Computed values

formula	space group	case	theory	remark	result
CuAl2	I4/mcm	Hf impurity, chemical potentials bounded by the elemental phases or spontaneous vacancy formation, competing compounds not considered	optB86b-vdW on r2SCAN geometries	the same calculation in r2SCAN missed its lab check	Cu-rich equilibrium activation enthalpy of diffusion via V_Al, with its most stable site as the zero of energy 1.73 eV; activation energy for Al-vacancy-mediated diffusion at equilibrium under Al-rich conditions, referenced to the most stable site 1.97 eV
TiAl3	I4/mmm	Si impurity, chemical potentials bounded by the elemental phases or spontaneous vacancy formation, competing compounds not considered	DFT-r2SCAN	this method missed its lab check; this route is in doubt	Ti-rich equilibrium activation enthalpy of diffusion via V_Al, with its most stable site as the zero of energy 2.97 eV; activation energy for Al-vacancy-mediated diffusion at equilibrium under Al-rich conditions, referenced to the most stable site 3.55 eV